Task: estimate the PBE+D3(BJ) result for a two-dimensional crystal of BiSbS3 (Cm) (1L).
Answer: cleavage energy 0.3 J/m2